Calculated properties

crystal & space group & system & functional & remark & substitution energy [eV] \\
\hline
Y$_{2}$IrGa$_{3}$ & No. 194 & silicon dopant on a gallium site (Si$_{\mathrm{Ga}}$), 1 in 18 & HSE06 & doubtful: it includes the strain energy of another functional's geometry & 0.42 \\
Sc$_{2}$TiRh$_{5}$B$_{2}$ & No. 127 & phosphorus dopant on a boron site (P$_{\mathrm{B}}$), 1 in 8 & r2SCAN+SOC & - & -0.20 \\
CoAl$_{11}$ & No. 164 & gallium dopant on a cobalt site (Ga$_{\mathrm{Co}}$), 1 in 4 & PBEsol & doubtful & 0.99 \\
MoAl5 & P6322 & Nb substituting for Al (site 2 of 3), 1 in 40 & HSE06 & - & 0.68 \\
InGaBAs$_{3}$ & No. 44 & tin dopant on an indium site (Sn$_{\mathrm{In}}$), 1 in 5 & r²SCAN & - & 1.10 \\
Ag3PSe4 & Pmn21 & Nb substituting for Ag (site 2 of 2), 1 in 12 & r²SCAN & doubtful: it includes the strain energy of another functional's geometry & -0.07 \\
rhombohedral Al$_{4}$C$_{3}$ & - & iridium dopant on an aluminum site (Ir$_{\mathrm{Al}}$) (4-fold site), 1 in 36 & AM05 & doubtful: it includes the strain energy of another functional's geometry & 3.84 \\
ZrRhAl2 & P4/mmm & Sn substituting for Al, 1 in 16 & OFR2 & doubtful: it includes the strain energy of another functional's geometry & 0.84 \\